DFT results

Cu$_2$InGaTe$_4$ (I-42m), under biaxial strain of +1.5% in the (001) plane / r²SCAN / lowest ω$_{opt}$(Γ) (< 0 if imaginary) 51.85 cm⁻¹